formula; space group; method; result
Ba(O₂)₂ (barium superoxide); P2₁/c; r²SCAN; "mean Bader charge (Ba) 1.67 e; mean Bader charge (O) -0.42 e"
HoVO₄ (holmium vanadate); I4₁/amd; r²SCAN; "mean Bader charge (Ho) 2.28 e; mean Bader charge (V) 2.27 e; mean Bader charge (O) -1.14 e"